DFT results

r2SCAN meta-GGA predicts that Sr2NiCu3 (space group Fmmm) has an ε″ (interband, 3 eV) of 9.1 and an ε″ (interband, 5 eV) of 3.0. r2SCAN meta-GGA gives Ca2AgIn7 (space group P-4m2) a ρλ along the worst axis of 91.2 ×10⁻¹⁶ Ω m². r2SCAN meta-GGA gives YRhGa4Al (space group P4/mmm) a gallium 4p occupation number per atom of 2.0, a centroid of the occupied Ga 4p PDOS (EF = 0) of -3.62 eV, an aluminum 3p occupation number per atom of 2.0 and a centroid of the occupied Al 3p PDOS (EF = 0) of -3.38 eV. r2SCAN meta-GGA predicts that CaCu3Zn2 (space group Cmcm) has a 3d-projected local density of states at the Fermi level per eV per calcium atom of 0.55, a 3d-projected local density of states at the Fermi level per eV per copper atom of 0.081 and a 3d-projected local density of states at the Fermi level per eV per zinc atom of 0.010.